Simulation summary

Crystal & Space group & Functional & Result \\
\hline
ZrMoGe & Pnma & r²SCAN-L & computed energy band gap 0.00 eV \\
Zr$_{3}$Cr$_{2}$N$_{5}$ & C2/m & DFT-PBEsol & formation energy per atom -1.31 eV per atom \\
Au$_{4}$InSb$_{3}$ & Cm & PET-OMat-S (machine-learned potential) & formation energy per atom -0.09 eV per atom \\
Li$_{2}$MgCdAs$_{2}$ & P$\bar{4}$m2 & DFT (LDA) & average volume per atom 19.2 Å³ per atom \\